First-principles data

formula & symmetry & system & functional & remark & result \\
\hline
monoclinic ZnBa2O3 & C2/c & - & DFT-PBEsol & - & formation energy per atom -2.30 eV atom⁻¹ \\
cubic InAgRb2Cl6 & Fm-3m & in the Rb2AgGaCl6 lattice & DFT-HSE06 & - & theoretical electronic band gap 2.28 eV \\
trigonal ordered K0.5Na0.5CuSe & P-3m1 & - & PET-OMAD-S+D3(BJ) (machine-learned potential) & without LO-TO splitting & ω_max(Γ) 225 cm-1 \\
rhombohedral BiRa4P3H4 & R3m & - & DFT-r2SCAN & without LO-TO splitting & ω_max(Γ) 2212 cm-1 \\
rhombohedral strontium carbonate (SrCO3) & R3m & under uniaxial strain of +1.5% in the [0001] direction & DFT-HSE06 & - & mean transverse strain ε_trans -0.219 % \\
orthorhombic ZnSnSe2 & Pmmn & - & sX-LDA & - & theoretical electronic band gap 0.34 eV \\
tetragonal GaCd2LiS4 & I-42m & - & DFT-PBEsol & without LO-TO splitting & ω_max(Γ) 347 cm-1 \\
orthorhombic Zn3MgCsP3 & Pmm2 & - & DFT-r2SCAN & - & conduction-band effective mass 0.26 mₑ \\